When LiClO2 (lithium chlorite) (P42/ncm) is calculated with r²SCAN+rVV10, the maximum phonon frequency is 863 cm⁻¹ and the highest Γ-point LO phonon wavenumber is 862 cm⁻¹.
When Cs3NaCr2O8 (P-3m1) is calculated with r²SCAN, the maximum phonon frequency is 996 cm⁻¹, the highest Γ-point LO phonon wavenumber is 996 cm⁻¹, the mean vibrational frequency is 320 cm⁻¹, the ΘD from the first moment of the phonon DOS is 615 K, the largest frequency gap in the phonon band structure is 473 cm⁻¹ and the ZPE is 59.6 meV/atom.